DFT results

[DFT-r2SCAN] Co2ZrGe (space group Fm-3m): highest magnetic moment on any atom = 1.21 Bohr magnetons, spontaneous magnetization = 0.42 T, absolute spin polarisation at the Fermi level = 100 %, energy gain of the FM state over the most stable alternative spin configuration = 140 meV per magnetic atom
[DFT-r2SCAN] Nb3V2GeSi2 (space group Cmcm) (remark: the magnetic order is undecided): highest magnetic moment on any atom = 0.44 Bohr magnetons, spontaneous magnetization = 0.00 T, absolute spin polarisation at the Fermi level = 0.0 %, energy gain of the FM state over the most stable alternative spin configuration = -2 meV per magnetic atom
[DFT-r2SCAN] KEuO₂ (space group R3̄m) (remark: the magnetic order is undecided): highest magnetic moment on any atom = 6.00 Bohr magnetons, spontaneous magnetization = 1.04 T, energy gain of the FM state over the most stable alternative spin configuration = 0.0 meV per magnetic atom
[DFT-r2SCAN] half-Heusler TiRuSb (space group F-43m): highest magnetic moment on any atom = 0.55 Bohr magnetons, spontaneous magnetization = 0.18 T, absolute spin polarisation at the Fermi level = 48 %, energy gain of the FM state over the most stable alternative spin configuration = 15 meV per magnetic atom
[DFT-r2SCAN] CaGdPt₂ (space group Fm3̄m): highest magnetic moment on any atom = 7.07 Bohr magnetons, spontaneous magnetization = 1.00 T, absolute spin polarisation at the Fermi level = 7 %, energy gain of the FM state over the most stable alternative spin configuration = 7 meV per magnetic atom
[DFT-r2SCAN] Eu₂NBr (space group R3̄m) (remark: the magnetic order is undecided): highest magnetic moment on any atom = 6.67 Bohr magnetons, spontaneous magnetization = 1.82 T, absolute spin polarisation at the Fermi level = 100 %, energy gain of the FM state over the most stable alternative spin configuration = 1 meV per magnetic atom
[DFT-r2SCAN] GdPdSb (space group P6₃mc) (remark: the magnetic order is undecided): highest magnetic moment on any atom = 7.07 Bohr magnetons, spontaneous magnetization = 0.00 T, absolute spin polarisation at the Fermi level = 0.0 %, energy gain of the FM state over the most stable alternative spin configuration = -3 meV per magnetic atom
[DFT-r2SCAN] Mo₂S₃ (molybdenum(III) sulfide) (space group P2₁/m): highest magnetic moment on any atom = 0.10 Bohr magnetons, spontaneous magnetization = 0.02 T, absolute spin polarisation at the Fermi level = 33 %, energy gain of the FM state over the most stable alternative spin configuration = 4 meV per magnetic atom